Task: estimate the rev-vdW-DF2 result for the band of the rock of CH3 bonded to Si (mixed with the bend of OH bonded to Si; the highest in wavenumber of 3 such; 4 modes per cell) at the reacting site after the step O-H* + SiMe3(NMe2) → O-SiMe3* + HNMe2 on (101)-oriented alpha-cristobalite SiO2 with 4.9 Q3 Si-OH surface sites per nm² (simulation cell of 1.6 nm²) (remark: such values missed their lab check in r2SCAN+rVV10; the product may have lower forms).
Answer: harmonic band position averaged over modes with intensities as weights 853 cm-1